DFT results

[r2SCAN on HSE06 geometries] quartz (silica) (P3221), interstitial sodium, charge 0, spin 1/2, about C1 symmetry, nucleus: O with 2 Si at 1.60 to 1.61 Å, 3.75 Å from the atom with the most spin (remark: this charge is never the stable one; in a test radical the isotropic part was over 25% off the all-electron value): isotropic hyperfine interaction with the oxygen-17 nucleus = -13.4 MHz, anisotropic ¹⁷O hyperfine coupling constant b (A∥ = a + 2b) = -1.07 MHz
[DD-PBE0 on HSE06 geometries] baddeleyite-type hafnium oxide, interstitial iron, charge +2, spin 2, about Ci symmetry, nucleus: O with 4 Hf at 2.17 to 2.28 Å, 2.57 Å from the atom with the most spin, mean of 2 alike: isotropic hyperfine interaction with the oxygen-17 nucleus = -4.05 MHz, anisotropic ¹⁷O hyperfine coupling constant b (A∥ = a + 2b) = -1.47 MHz, net unpaired spin inside the atomic Voronoi polyhedron = 0.024 electrons
[r2SCAN on HSE06 geometries] α-alumina, copper-on-aluminum substitution, charge +1, spin 1/2, about C1 symmetry, nucleus: O with 1 Cu at 1.89 Å and 3 Al at 1.90 to 2.03 Å, 1.89 Å from the atom with the most spin (remark: in a test radical the isotropic part was over 25% off the all-electron value): isotropic hyperfine interaction with the oxygen-17 nucleus = -2.72 MHz, anisotropic ¹⁷O hyperfine coupling constant b (A∥ = a + 2b) = 3.80 MHz